Computed values

When F-43m GaAs(110) on Pm-3m TlCl(110), fit 2 is calculated with r2SCAN+rVV10 with HSE06 band edges, the valence offset (film less substrate) is 2.06 eV and the conduction offset (film less substrate) is 1.10 eV.

When body-centered cubic Li (110)/rhombohedral Ti2O3 (01-12) is calculated with r2SCAN+rVV10, the work of separation is 1.32 J/m², the shortest distance across is 1.84 Å and the contact potential is 0.401 eV.

We ran r2SCAN+rVV10 on chalcopyrite-type CuPN2 (110)/cubic InP (110) and found that its work of separation is 0.923 J/m², its shortest distance across is 1.73 Å and its interface dipole is 0.725 eV.

We ran r2SCAN+rVV10 on monoclinic Ta2O5 (110)/rhombohedral Al2O3 (01-12), lattice match 2 and found that its work of separation is 1.37 J/m², its shortest distance across is 1.89 Å and its interface dipole is -0.237 eV.

When chalcopyrite CaGeN2 (001)/cubic GaAs (100) is calculated with r2SCAN+rVV10, the shortest distance across is 1.99 Å and the interface dipole is -1.90 eV.

We ran r2SCAN+rVV10 with HSE06 band edges on a cubic InSb (100)/cubic PbS (100) junction and found that its valence offset (film less substrate) is 0.613 eV.

When hexagonal Ti (0001)/cubic Rb2PbCl6 (111) is calculated with r2SCAN+rVV10, the shortest distance across is 2.43 Å and the interface dipole is -0.194 eV.

We ran r2SCAN+rVV10 on cubic TiN (100)/cubic Li2Te (110) and found that its shortest distance across is 2.17 Å and its interface dipole is -0.346 eV.

We ran HSE06 + spin-orbit coupling on In0.125Al0.625Ga0.25N/GaN on GaN(0001) (remark: this method failed a lab check: barrier for holes) and found that its hole barrier from the first layer into the second is -0.261 eV.

When β-In0.25Ga1.75O3/β-Al0.75In0.5Ga0.75O3, coherently strained to (001)-oriented β-Ga2O3 is calculated with a dielectric-dependent hybrid + spin-orbit coupling (remark: this method failed a lab check: barrier for holes), the hole barrier from the first layer into the second is -0.102 eV.

When a cubic Cs2PbCl6 (111)/trigonal SnS2 (0001) junction is calculated with r2SCAN+rVV10 with HSE06 band edges, the valence offset (film less substrate) is -0.564 eV and the conduction offset (film less substrate) is -0.424 eV.

We ran r2SCAN+rVV10 with HSE06 band edges on a high-temperature BaGeO3 (001)/orthorhombic LaFeO3 (110) junction and found that its valence offset (film less substrate) is -0.883 eV and its conduction offset (film less substrate) is 0.964 eV.

We ran r2SCAN+rVV10 on body-centered cubic Li (100)/hexagonal Mo2GaC (0001), lattice match 3 and found that its work of separation is 2.46 J/m², its shortest distance across is 2.36 Å and its contact potential is -1.60 eV.

When rhombohedral MgTiO3 (01-12)/orthorhombic OsAs2 (010) is calculated with r2SCAN+rVV10, the work of separation is 0.468 J/m², the shortest distance across is 1.86 Å and the interface dipole is -0.965 eV.

We ran HSE06 + spin-orbit coupling on CdS0.375Te0.625/Hg0.0625Cd0.9375Se0.4375Te0.5625, coherently strained to (001)-oriented Cd0.9375Mg0.0625Te and found that its electron barrier from the first layer into the second is -0.140 eV, its hole barrier from the first layer into the second is -0.0139 eV, its computed first layer's gap is 1.10 eV and its computed second layer's gap is 0.943 eV.

When tetragonal PaAs2 (001)/tetragonal AlInP2 (001) [zincblende (100)] is calculated with r2SCAN+rVV10, the shortest distance across is 2.82 Å and the interface dipole is 0.243 eV.

When orthorhombic TiSi (001)/rhombohedral KDyS2 (10-14) is calculated with r2SCAN+rVV10 (remark: this method failed a lab check: work of separation), the work of separation is 0.801 J/m².

When the (105) surface of PrPd2As2 in I4/mmm is calculated with PBEsol, the surface energy is 0.92 J/m².

We ran HSE06 + spin-orbit coupling on In0.25Ga0.75As/GaAs0.875Sb0.125 on GaAs(001) and found that its electron barrier from the first layer into the second is 0.209 eV, its hole barrier from the first layer into the second is -0.102 eV, its computed first layer's gap is 0.950 eV and its computed second layer's gap is 1.06 eV.

When β-SiB3 (110)/tetragonal CuGaS2 (101) is calculated with r2SCAN+rVV10, the work of separation is 1.78 J/m², the shortest distance across is 1.87 Å and the interface dipole is -0.996 eV.

We ran r2SCAN+rVV10 on pyrite-type PdAs2 (100)/tetragonal WSi2 (001) and found that its work of separation is 2.04 J/m², its shortest distance across is 2.30 Å and its contact potential is 0.613 eV.

We ran r2SCAN+rVV10 on rhombohedral BaSiF6 (10-10)/monoclinic TaON (100) and found that its work of separation is 0.725 J/m², its shortest distance across is 2.23 Å and its interface dipole is -0.848 eV.

We ran r2SCAN+rVV10 with HSE06 band edges on a triclinic In4Sn3O12 (100)/rhombohedral CaCO3 (21-34) junction and found that its valence offset (film less substrate) is 0.359 eV and its conduction offset (film less substrate) is -3.99 eV.

We ran r2SCAN+rVV10 on F-43m LiZnN(110) on R3m BaTiO3(11-20) and found that its work of separation is 1.24 J/m², its shortest distance across is 1.81 Å and its interface dipole is 0.398 eV.